First-principles data

amorphous SiO2 with 4.1 OH per nm², band of the N-C stretch of CH3 bonded to N (mixed with the N-C stretch of CH2 bonded to C and N; the highest in wavenumber of 3 such; one mode per cell) at the reacting site after the step O-H* + Hf(NEtMe)4 → O-Hf(NEtMe)3* + HNEtMe, 1.5 nm² cell
functional: r2SCAN+rVV10
remark: not checked against measurements; one small patch, and a learned potential made the glass; the product may have lower forms
absolute IR intensity A per cell (E-field perpendicular to the surface): 24 km/mol

β-Si3N4(0001) covered with NH2 (6.0 nm⁻²) and NH (6.0 nm⁻²), band of the symmetric Si-N stretch of NH bonded to two Si (mixed with the antisymmetric Si-O stretch of O bonded to C and Si; the lower in wavenumber of 2 such; one mode per cell) at the reacting site after the step N-H* + Si(nPr)(OMe)3 → N-Si(nPr)(OMe)2* + MeOH, 1.5 nm² cell
functional: DFT (PBEsol)
remark: not checked against measurements; the product may have lower forms; rough, from few k-points
in-plane infrared intensity Ix + Iy per cell: 140 km/mol

clean Si(001)-2×1, band of the wag of SiH2 bonded to C and Ge (mixed with the rock of CH3 bonded to Si; Si-C stretch of CH3 bonded to Si; one mode per cell) at the reacting site after the step SiH3CH3(g) → SiH2CH3* + H* (at neighbouring atoms of two dimers in one row (bare Ge and bare Ge)), 2.4 nm² cell
functional: DFT (PBEsol)
remark: not checked against measurements; the product may have lower forms
absolute IR intensity A per cell (E-field perpendicular to the surface): 7.1 km/mol

hexagonal-phase La2O3(0001), bare, band of the Hf-O stretch of O bonded to Hf and three La (mixed with the La-O stretch of O bonded to Hf and three La; Hf-O stretch of O bonded to Hf and two La; one mode per cell) at the reacting site after the step HfCl4 → HfCl3* + Cl*, 1.2 nm² cell
functional: r2SCAN+rVV10
remark: not checked against measurements; other bonds also changed, which the equation doesn't show; the product may have lower forms
absolute IR intensity A per cell (E-field perpendicular to the surface): 24 km/mol

amorphous InGaZnO4 surface with 6.9 OH groups per nm², band of the antisymmetric N-C stretch of CH2 bonded to C and N (mixed with the rock of CH3 bonded to C; one mode per cell) at the reacting site before the step O-H* + O-SiH2(NEt2)* → (O)2SiH2* + HNEt2 (earlier: SiH2(NEt2)2 binds at O-H and loses NEt2 as HNEt2), 1.2 nm² cell
functional: DFT (PBEsol)
remark: not checked against measurements; one small patch, and a learned potential made the glass
absolute IR intensity A per cell (E-field perpendicular to the surface): 1.1 km/mol

bare ruthenium (0001) substrate, band of the Ru-C stretch of CH bonded to two C and Ru (mixed with the skeletal bend at CH bonded to two C and Ru; the higher in wavenumber of 2 such; one mode per cell) at the reacting site after the step aniline → NHPh* + H* (aniline dissociates at a bond to H), 1.0 nm² cell
functional: DFT (PBEsol)
remark: not checked against measurements; the product may have lower forms
absolute IR intensity A per cell (E-field perpendicular to the surface): 0.1 km/mol